Simulation summary

| compound | system | theory | remark | transition-state energy referenced to the reactants at infinite separation [eV] | activation energy from the adsorbed state [eV] | change in transition-state energy on inhibition, inhibited minus uninhibited, most favourable site on each surface [eV] |
|---|---|---|---|---|---|---|
| amorphous HfO2 surface bearing 6.7 OH groups per nm² | reaction O-H* + Hf(NMe2)4 → O-Hf(NMe2)3* + HNMe2 (Hf(NMe2)4 = tetrakis(dimethylamido)hafnium) at a full inhibitor layer of pinacolborane (bound by HBpin + H* → BC6H12O2* + H2; 3.3 per nm²), A = 1.19 nm² per cell | HSE06-D3(BJ)//r²SCAN+rVV10 | not checked against measurements; from a constrained structure, not a true saddle; one patch of a glass that a learned potential made | 6.13 | 6.82 | 8.19 |